DFT results

Ba8Cr7AsF40 in #1 | r2SCAN+U | bulk modulus: 46 GPa
PbMgCdO4 in #74 | r2SCAN+rVV10 | bulk modulus: 129 GPa
La4PtO8 in C2/m | r2SCAN+U+rVV10 | bulk modulus: 128 GPa
Pd2Sb in Cmc21 | GGA-PBEsol | bulk modulus: 152 GPa
BiInO2 in P63/mmc | r2SCAN+rVV10 | bulk modulus: 130 GPa
Sb2AsSe in Cm | r2SCAN+rVV10 | bulk modulus: 42 GPa
ordered Sr0.25Ca0.75HfO3 in #6 | r²SCAN | bulk modulus: 169 GPa
RbPd2Te3 in #166 | r²SCAN | bulk modulus: 22 GPa
FeNi4 in I4/m | r²SCAN | bulk modulus: 210 GPa
K6OTe2 in #225 | r2SCAN+rVV10 | bulk modulus: 15 GPa
Ag2ZrTe3 in #12 | r²SCAN | bulk modulus: 36 GPa
chromium germanium carbide MAX phase | r²SCAN | bulk modulus: 95 GPa; vs expt.: bulk modulus 182 GPa (MAX phase)
distorted 1T-niobium ditelluride | r2SCAN+D4 | bulk modulus: 38 GPa
ScV2O6 in #7 | r2SCAN+U | bulk modulus: 132 GPa
PbBiS2F in #129 | r2SCAN+rVV10 | bulk modulus: 58 GPa
SrCa3Pt in #65 | r²SCAN | bulk modulus: 24 GPa